First-principles data

Q: What does MS-B86bl give for an O$_\text{i}^{0}$ center in As$_5$BiY$_6$ (C2/m, monoclinic) (supercell of 36 atoms)?
A: The average DOS within approximately ±0.4 eV of the Fermi level is 0.119 states/eV per atom.

Q: What does DFT-PBEsol give for the (11$\bar{2}$0) surface plane of BaS$_3$Sc$_2$ (P$\bar{3}$m1, trigonal) (slab thickness = 5.7 Å)?
A: The average DOS within approximately ±0.2 eV of the Fermi level is 0.435 states/eV per atom.